CuPt₂Ta in Pmmm | HSE06 | formation energy per atom -0.62 eV per atom
Ti₂SiN in R3̄m | LDA | formation energy per atom -1.42 eV per atom
Ta₂SrSi₂C in P4/mmm | MACE-MPA-0 (machine-learned potential) | formation energy per atom -0.43 eV per atom
Co₂MoB₂ in I4/mmm | PET-OMat-S (machine-learned potential) | formation energy per atom -0.32 eV per atom
Ca2AlGaSb2O10 in C2 | MACE-MPA-0 (machine-learned potential) | formation energy per atom -2.41 eV per atom
Cu₂NaKBr₄ in I222 | r2SCAN | formation energy per atom -1.18 eV per atom
antiperovskite Rb3AuO in Pm-3m | LDA | formation energy per atom -0.72 eV per atom
Mn2FeAl3 in P4/mmm | MACE-MPA-0 (machine-learned potential) | formation energy per atom -0.31 eV per atom
Ge₂Si₃ in Cm | r2SCAN | formation energy per atom 0.01 eV per atom
Hf4CoSi in I422 | r2SCAN | formation energy per atom -0.44 eV per atom
Sb₂Te₅ in C2/m | rVV10 | formation energy per atom 0.03 eV per atom
Ni₂GeS₄ in I4̄2m | PBEsol | formation energy per atom -0.32 eV per atom
NiBa₂N₂ in Fmmm | PBEsol (remark: doubtful: it relaxed to a cell whose proportions differ from the given one's by over 8%) | formation energy per atom -0.50 eV per atom
In₂CuSrGe in I4mm | optB88-vdW (remark: doubtful: it includes the strain energy of another functional's geometry) | formation energy per atom -0.34 eV per atom
Ti₃HfSi₂C₆ in P3m1 | vdW-DF (remark: doubtful: it includes the strain energy of another functional's geometry) | formation energy per atom -0.25 eV per atom
Ni₂Mo₃ in C2/m | optB86b-vdW (remark: doubtful: it includes the strain energy of another functional's geometry) | formation energy per atom -0.02 eV per atom